Calculated properties

ZnSiO₃ (#161)
functional: PBEsol
formation energy: -2.2 eV per atom
lab value: ZnSiO3 (phase not stated): formation enthalpy = -1232 kJ/mol (298 K)

SiTe₂, neutral Te vacancy defect (v_Te) in a sheet, supercell of 36 atoms
functional: PBE
work function: 4.8 eV

HfSSe (#10), free-standing 2D crystal, 2L
functional: PET-OMAD-S+D3(BJ) (machine-learned potential)
cleavage energy: 0.7 J/m²

alpha-SnS(010) slab (#62), thickness t = 8.1 Å
functional: revPBE
electron affinity: 3.9 eV
lab value: SnS (Pnma): electron affinity = 3.65 eV (single crystal, 300 K, XPS and IPES)